DFT results

PbCdSe2 (lead cadmium selenide) (No. 186) | PET-OMat-S (machine-learned potential) | isotropic shear modulus μ (Hill approximation) 6.73 GPa | Hill-averaged Young's modulus 18.80 GPa | elastic tensor component C11 42.44 GPa | elastic tensor component C12 29.01 GPa | elastic tensor component C13 17.14 GPa | elastic tensor component C33 60.17 GPa
Ga2GeSe (No. 122) | MACE-MPA-0 (machine-learned potential) | isotropic shear modulus μ (Hill approximation) 17.40 GPa | Hill-averaged Young's modulus 46.35 GPa | elastic tensor component C11 61.11 GPa | elastic tensor component C12 40.75 GPa | elastic tensor component C13 38.85 GPa | elastic tensor component C33 55.25 GPa
TaNb2WC4 (tantalum niobium tungsten carbide) (No. 160) | PET-OMat-S (machine-learned potential) | isotropic shear modulus μ (Hill approximation) 165.4 GPa | Hill-averaged Young's modulus 420.5 GPa | elastic tensor component C11 520.8 GPa | elastic tensor component C12 187.8 GPa | elastic tensor component C13 215.2 GPa | elastic tensor component C33 480.6 GPa
InGaAlB2Sb5 (No. 8) | PET-MAD-S 1.6 (machine-learned potential) | isotropic shear modulus μ (Hill approximation) 38.44 GPa | Hill-averaged Young's modulus 95.83 GPa | highest Gamma-point phonon wavenumber of the calculated cell 524.5 cm^-1 | alloy formation enthalpy from the Cm parent compounds InGaAl3Sb5 and InGaB3Sb5 48.24 meV per atom | ν_VRH 0.247 | H_V (empirical estimate) 5.804 GPa
K2FeNiCl6 (potassium iron nickel chloride) (No. 5) | SevenNet-0 (machine-learned potential) | isotropic shear modulus μ (Hill approximation) 2.89 GPa | Hill-averaged Young's modulus 7.80 GPa | highest Gamma-point phonon wavenumber of the calculated cell 333.0 cm^-1 | ν_VRH 0.350 | polycrystalline longitudinal sound velocity 2.319 km/s | shear sound speed (polycrystalline) 1.113 km/s
Ba4AgAuO4F2 (C2/m) | DFT-PBEsol | isotropic shear modulus μ (Hill approximation) 11.95 GPa | Hill-averaged Young's modulus 33.18 GPa | highest Gamma-point phonon wavenumber of the calculated cell 588.4 cm^-1 | alloy formation enthalpy from the R-3m parent compounds Ba2AuO2F and Ba2AgO2F 0.154 meV per atom | ν_VRH 0.388 | polycrystalline longitudinal sound velocity 3.290 km/s
Hf3ZrS2Se6 (No. 6) | PET-MAD-S 1.6+D3(BJ) (machine-learned potential) | isotropic shear modulus μ (Hill approximation) 22.08 GPa | Hill-averaged Young's modulus 54.35 GPa | ν_VRH 0.231
Cd4SeSTe2 (No. 82) | DFT-HSE06 | isotropic shear modulus μ (Hill approximation) 16.00 GPa | Hill-averaged Young's modulus 43.08 GPa | alloy formation enthalpy from the I-42d parent compounds Cd2SeTe and Cd2STe 0.874 meV per atom | ν_VRH 0.346 | polycrystalline longitudinal sound velocity 3.530 km/s | shear sound speed (polycrystalline) 1.712 km/s
In3SbS6 (P21/m) | MACE-MPA-0 (machine-learned potential) | isotropic shear modulus μ (Hill approximation) 12.10 GPa | Hill-averaged Young's modulus 29.47 GPa | ν_VRH 0.218 | polycrystalline longitudinal sound velocity 2.779 km/s | shear sound speed (polycrystalline) 1.669 km/s | Θ_D (elastic) 187.5 K
LaGaSbBi (No. 20) | DFT-PBEsol | isotropic shear modulus μ (Hill approximation) 33.76 GPa | Hill-averaged Young's modulus 85.47 GPa | ν_VRH 0.266 | polycrystalline longitudinal sound velocity 3.634 km/s | shear sound speed (polycrystalline) 2.052 km/s | Θ_D (elastic) 224.0 K
Mo4Cr (I4/m) | PET-OMat-S (machine-learned potential) | isotropic shear modulus μ (Hill approximation) 103.6 GPa | Hill-averaged Young's modulus 271.7 GPa | elastic tensor component C11 389.4 GPa | elastic tensor component C12 183.3 GPa | elastic tensor component C13 147.9 GPa | elastic tensor component C33 421.0 GPa
PbSn2SSe2 (Fmmm) | MACE-MPA-0 (machine-learned potential) | isotropic shear modulus μ (Hill approximation) 19.76 GPa | Hill-averaged Young's modulus 52.11 GPa | elastic tensor component C11 75.06 GPa | elastic tensor component C12 50.75 GPa | elastic tensor component C13 17.44 GPa | elastic tensor component C33 109.2 GPa